First-principles data

We ran DFT-r2SCAN on Zr6Si (Cmme) and found that its cell volume per atom is 21.8 Å3/atom.
When the (011) orthorhombic lanthanum cobalt boride LaCoB$_4$ surface (Pbam) is calculated with DFT-r2SCAN, the surface formation energy is 1.66 J/m^2.
When a (001) slab of tetragonal pentatungsten trisilicide (W$_5$Si$_3$) (I4/mcm) is calculated with DFT-r2SCAN, the surface formation energy is 2.43 J/m^2.
When monoclinic bismuth rhodium sulfide BiRh$_3$S$_6$ (Pc) is calculated with r2SCAN+rVV10, the heat of formation is -0.56 eV/atom.
When BaSiO3 (P212121) is calculated with DFT-r2SCAN, the magnetic moment is 0.00 μ_B/atom.
When orthorhombic titanium(III) oxide (Ti$_2$O$_3$) (Immm) is calculated with DFT-HSE06, the computed electronic band gap is 1.52 eV. As measured, Ti2O3 (α, R-3c) has a band gap of 0.1 eV (approximate value).
When tetragonal manganese gold fluoride MnAuF$_3$ (I4/mmm) is calculated with r2SCAN+U (remark: the magnetic order is undecided), the largest atomic magnetic moment is 3.68 Bohr magnetons, the magnetization is 0.61 T, the unsigned degree of spin polarisation at E$_F$ is 63 % and the lowest energy among non-FM spin configurations, referenced to FM is 0.0 meV per magnetic atom.
We ran r2SCAN+rVV10 on triclinic Zn$_3$O$_2$Se (P1) and found that its crystallographic density D$_x$ is 5.57 g/cm3, its decomposition energy (negative if stable) is 56 meV per atom and its cohesion energy is 3.57 eV/atom.
When orthorhombic bismuth titanium oxide BiTi$_2$O$_6$ (P2$_1$2$_1$2) is calculated with r2SCAN+rVV10, the heat of formation is -2.61 eV/atom.
We ran DFT-r2SCAN on tetragonal cesium barium iodide Cs$_2$BaI$_4$ (I-42d) and found that its magnetic moment is 0.00 μ_B/atom.
We ran DFT-r2SCAN on SrZr2VN5 (Pnma) and found that its crystallographic density D$_x$ is 5.86 g/cm3, its decomposition energy (negative if stable) is -16 meV per atom and its cohesion energy is 6.20 eV/atom.
When tetragonal intermetallic Mn$_2$ZnAl (P4/mmm) is calculated with DFT-r2SCAN, the G-modulus is 61 GPa and the modulus of elasticity in tension is 151 GPa.
We ran r2SCAN+U, by a search for non-collinear orders on orthorhombic nickel tungsten oxide Ni$_2$W$_2$O$_9$ (Cmc2$_1$) and found that its total magnetic moment allowing for noncollinear order is 0.00 μB per formula unit.
When the (111) surface of HfCoNi4 (F-43m) is calculated with DFT-r2SCAN, the surface formation energy is 2.38 J/m^2.
When Mg3IrO6 (P21/c) is calculated with DFT-HSE06, the computed direct band gap is 1.53 eV.
When orthorhombic Cr$_3$TeSe$_2$ (Cmcm) is calculated with r2SCAN+rVV10, the cell volume per atom is 20.5 Å3/atom.
When ZnAuF3 (Pmma) is calculated with DFT-r2SCAN, the crystallographic density D$_x$ is 7.16 g/cm3, the decomposition energy (negative if stable) is 126 meV per atom and the cohesion energy is 3.26 eV/atom.
We ran r2SCAN+DMFT at 600 K with a fixed double counting on hexagonal chromium gallium carbide Cr$_2$Ga$_2$C (P6$_3$/mmc) (double counting: fixed, bands: r2scan, kelvin: 600) and found that its percentage of magnetic-ion-derived states at the poorer edge of the DMFT gap E$_g$, reported as 0 if E$_g$ is zero or set by a wide band is 0.00 %.
We ran DFT-r2SCAN on Ca2Mg3CdNiS7 (R-3m) and found that its heat of formation is -1.53 eV/atom.
When TiGeF6 (R3) is calculated with GW (G0W0 from r2SCAN), the computed electronic band gap is 7.40 eV.
We ran diffusion Monte Carlo on cohesion (with LDA's fixed nodes, against r2SCAN+rVV10) on monoclinic B$_3$N$_3$I$_2$ (Cm) and found that its ΔE$_{coh}$ (DMC − DFT) is -0.11 eV/atom.
We ran DFT-r2SCAN on tetragonal intermetallic Mn$_4$IrPd$_3$ (I4mm) and found that its compression modulus is 142 GPa.
We ran r2SCAN+U+rVV10 on orthorhombic cobalt tin niobium oxide CoSnNbO$_6$ (P2$_1$2$_1$2) and found that its magnetic moment is 0.00 μ_B/atom.
We ran DFT-r2SCAN on trigonal Pt$_2$TeO$_6$ (P31m) and found that its G-modulus is 45 GPa and its modulus of elasticity in tension is 111 GPa.
When orthorhombic yttrium germanide Y$_2$Ge (Imma) is calculated with DFT-r2SCAN (remark: the magnetic order is undecided), the largest atomic magnetic moment is 0.06 Bohr magnetons, the magnetization is 0.00 T, the unsigned degree of spin polarisation at E$_F$ is 11 % and the lowest energy among non-FM spin configurations, referenced to FM is 0.0 meV per magnetic atom.
When the (001) surface of KIn3 (I-4m2) is calculated with DFT-r2SCAN (remark: may be polar), the surface formation energy is 0.43 J/m^2.
When orthorhombic lutetium vanadium oxide Lu$_2$VO$_5$ (Pnma) is calculated with r2SCAN+U, the cell volume per atom is 12.6 Å3/atom.
When cubic yttrium vanadium oxide Y$_2$V$_2$O$_7$ (Fd-3m) is calculated with r2SCAN+U, the cell volume per atom is 11.4 Å3/atom.
We ran DFT-r2SCAN on the (100) surface of c-Zr3N4 (I-43d) and found that its surface formation energy is 2.10 J/m^2.
When Sr3Sc2O6 (Cmce) is calculated with DFT-HSE06, the magnetic moment is 0.00 μ_B/atom.
When tetragonal intermetallic Mn$_2$CoZn (P4$_2$/mnm) is calculated with DFT-r2SCAN, the compression modulus is 106 GPa.
When tetragonal lanthanum difluoride (LaF$_2$) (I4/mmm) is calculated with DFT-r2SCAN, the largest atomic magnetic moment is 0.19 Bohr magnetons, the magnetization is 0.00 T, the unsigned degree of spin polarisation at E$_F$ is 0.00 % and the lowest energy among non-FM spin configurations, referenced to FM is -5 meV per magnetic atom.